Simulation summary

surface-hydroxylated m-ZrO₂(001) (7.5 OH_br/nm²), surface O atom (bonded to 2 Zr, and to Hf of the adsorbate; 0.7 Å below the adsorbate-free surface's top heavy atom; one of 2 alike) beside the adsorbed product of the step O-Hf(NMe2)3* + H2O → O-Hf(NMe2)2(OH)* + HNMe2 (earlier: Hf(NMe2)4 binds at O-H and loses NMe2 as HNMe2), coverage = 0.93/nm2
functional: r²SCAN+rVV10
remark: the product may have lower forms
minimum O–Zr bond length: 2.04 Å
largest bonded O–Zr distance: 2.17 Å
interatomic distance of the O-Hf bond (substrate to adsorbate): 2.17 Å